Crystal, Symmetry, Case, Method, Remark, Ag 3d core-level binding energy shift relative to substitutional Ag on the Zn site in charge state -1 [eV]
wurtzite ZnO, P63mc, "Ag on Zn's site next to Al on Zn's site, charge 0, atom: Ag with 4 O at 2.24 to 2.37 Å, part of the defect", HSE06 ΔSCF on r²SCAN geometries, "such values missed their lab check, which had only other elements", 0.54